Simulation summary

HSE06+D3(BJ)//r²SCAN+rVV10 predicts that a single Rh adatom on α-cristobalite SiO2(101) with 2.4 OSiMe3 and 2.4 OH per nm² (unreacted adsorbed state) (remark: the same calculation in r2SCAN+rVV10 missed its lab check; an atom lies within the surface; rests on an intact structure that is metastable against reacting with the surface) has a binding energy against the free atom (positive if bound) of 1.49 eV. HSE06 (partly with r²SCAN force constants) + T-matrix and Boltzmann transport predicts that an interstitial oxygen atom in 4H-SiC (No. 186) (4H structure, charge state -2, electron-phonon scattering not included, defect density 1e20 cm^-3) (remark: the same calculation in r2SCAN missed its lab check on dopants that give free carriers; the defect's scattering is probably a little low) has a mean phonon-defect scattering rate (2 THz) of 0.21 ns⁻¹, a mean phonon-defect scattering rate (3 THz) of 1.0 ns⁻¹, a mean phonon-defect scattering rate (4 THz) of 3.3 ns⁻¹, a mean phonon-defect scattering rate (6 THz) of 18 ns⁻¹, a mean phonon-defect scattering rate (8 THz) of 78 ns⁻¹ and a mean phonon-defect scattering rate (12 THz) of 68 ns⁻¹. r²SCAN with a full core hole gives the O atom (of those within 4 Å) whose 1s level changes most at an O vacancy (charge +2) in a-In–Ga–Zn–O with cation ratio In:Ga:Zn = 2:1:2 (remark: such values missed their lab check; a learned potential made the glass; some sites include a lasting rearrangement of the glass) a centroid of the O K-edge absorption (over 528 to 548 eV, with 1 eV broadening, calibrated to ZnO's measured peak, highest of 16 sites) of 538.78 eV, a scatter (1σ) of the centroid of the O K-edge absorption (over 16 sites) of 0.22 eV, a shift of the onset of the O K-edge absorption (relative to the same atom without the defect, mean over 16 sites) of -0.26 eV, a shift of the onset of the O K-edge absorption (relative to the same atom without the defect, lowest of 16 sites) of -1.22 eV, a shift of the onset of the O K-edge absorption (relative to the same atom without the defect, highest of 16 sites) of 0.18 eV and a scatter (1σ) of the shift of the onset of the O K-edge absorption (over 16 sites) of 0.41 eV. PBEsol ΔSCF on r²SCAN+rVV10 geometries gives a surface O atom (bonded to 3 Hf, and to Si of the adsorbate; 1.2 Å below the adsorbate-free surface's top heavy atom) beside intact adsorbed SiF4 on hydroxylated m-HfO2(-111) with terminal and bridging OH coverages of 2.3 and 2.3 nm⁻² (coverage 0.76 × 10¹⁴ cm⁻²) (remark: its lab check passed, but had no case like this) a core-level O 1s binding energy (from the vacuum level of the adsorbate-free surface, calibrated to one measured line) of 535.89 eV and a core-level O 1s binding-energy shift (relative to the substrate's own line) of 0.54 eV. RPBE//rev-vdW-DF2 gives the elementary step CHCH2CCCH* + * → CH2CCCH* + CH* on Rh(211) an activation barrier from the adsorbed reactant of 0.76 eV. r²SCAN+rVV10 gives an unsupported (110) nanosheet comprising 7 cationic layers of t-Hf0.5Zr0.5O2 (P42/nmc) (indexed with a = 3.6 Å, b = 3.6 Å, c = 5.2 Å, alternating Hf/Zr layers, no adsorbates) (remark: not checked against measurements; the film left that phase as it relaxed, and what it became depends on the search) a mean bond length of O bound to 2 cations (at the face with the higher vacuum level) of 2.02 Å, a mean Bader charge of O bound to 2 cations (at the face with the higher vacuum level) of -1.27 e, a mean bond length of O bound to 3 cations (at the face with the higher vacuum level) of 2.10 Å and a mean Bader charge of O bound to 3 cations (at the face with the higher vacuum level) of -1.32 e. HSE06-D3//r²SCAN+rVV10 predicts that CoCp2 adsorbed on β-Si3N4(0001) with 6.0 OH and 6.0 NH per nm² (coverage 0.67 × 10¹⁴ cm⁻², molecular state) (remark: not checked against measurements; the surface is metastable, as it has a lower form) has an adsorption energy (negative if bound) of -0.59 eV. DFT-r2SCAN predicts that an O atom (bonded to 2 Ga and 1 Zn; 3.09 Å from the defect) at an O vacancy (charge +2; the missing O was bonded to 1 Ga and 2 Zn; nearest metals Zn at 2.5 Å, Zn at 2.5 Å, Ga at 2.9 Å, Ga at 3.1 Å and Ga at 3.4 Å) in amorphous Ga-Zn oxide (Ga:Zn = 1:2) (remark: not checked against measurements; a learned potential made the glass; includes a lasting rearrangement of the glass; without the cell's charged background, about 0.2 eV higher per unit of positive charge; with the core hole its sign may differ) has an initial-state O 1s binding-energy shift (relative to its element's mean in the defect-free film) of -0.19 eV and an initial-state O 1s binding-energy shift (relative to the same atom without the defect) of 0.03 eV. DFT-r2SCAN predicts that interstitial gallium diffusion in MgO (path: the lowest for long-range travel, charge +3) (remark: not checked against measurements) has a migration barrier of 0.76 eV. DFT-r2SCAN gives tetragonal P42/nmc Hf0.5Zr0.5O2 with Ti substituting 37.5% of the cations (fully relaxed, single Ti12Hf10Zr10O64 SQS) (remark: not checked against measurements; the tetragonal cell is distorted, and is tetragonal only on average) a mean optical permittivity of 5.41. ωB97M-V/SMD//B3LYP-D4 gives the aqueous reaction H2O + H14Si9 (SMILES [SiH2]1[SiH]2[SiH2][SiH]3[SiH2][SiH]1[SiH2][SiH]3[SiH2]2) → H14OSi9 (SMILES O[Si]12[SiH2][SiH]3[SiH2][SiH]([SiH2][SiH]1[SiH2]3)[SiH2]2) + H2 (1 mol dm⁻³ in pure water, undissociated forms, no explicit solvent) (remark: checked against only a few measurements) a Gibbs energy of reaction at 25 °C of -37.0 kJ/mol and an electronic energy of reaction of -24.1 kJ/mol. HSE06 + a hydrogenic model with r²SCAN's band mass gives Y on Cd's site in wurtzite CdS (P63mc) (remark: this method missed its lab check) a transition level above valence band (+1/0) of 2.20 eV and a transition level below conduction band (+1/0) of 0.03 eV.